{"compound": "tetragonal BaBi₂Ta₂O₉ (barium bismuth tantalate)", "space_group": "I4/mmm", "system": "(Ba_Bi + Bi_Ba) defect complex, charge: 0", "method": "r²SCAN", "remark": "Another defect let the crystal relax to a form that is 12 meV per atom lower, so the crystal is unstable at 0 K", "energy cost of swapping two nearby atoms [eV]": -0.01}
{"compound": "MgP2O6", "space_group": "C2/c", "system": "(110) surface, ending in O over P, from the bulk band edges", "method": "r²SCAN", "EA [eV]": 3.90}
{"compound": "trigonal InSiO₃(101̄0)", "space_group": "P3̄1m", "system": "top layer 2 O, then Si, from the bulk band edges", "method": "HSE06", "IP [eV]": 8.28}
{"compound": "monoclinic C₆H₁₂N₂O₆P₂Zn₂(101̄)", "space_group": "P2₁/c", "system": "top layer H, then a half layer of C, N and OH", "method": "r²SCAN+rVV10", "surface energy per unit area [J m-2]": 0.53}